Q: What does r2SCAN meta-GGA give for trigonal Ba2RaSb2 in P-3m1, #164 (species: Sb, start: crystal) (remark: the crystal is unstable)?
A: The energy to give off solid Sb is 2.35 eV per Sb atom.